DFT results

With DFT (LDA), we obtain for CsGeBr2Cl [Cm] (remark: doubtful) an energy of mixing from CsGeCl3 and CsGeBr3 in the R3m structure of 3.763 meV/atom.